Calculated properties

At the r²SCAN+rVV10 with HSE06 band edges level, I-42d AgGaTe2(110) on Fd-3m La2Zr2O7(110) shows a valence band step from La2Zr2O7 to AgGaTe2 of 2.61 eV and a conduction band step from La2Zr2O7 to AgGaTe2 of -1.88 eV.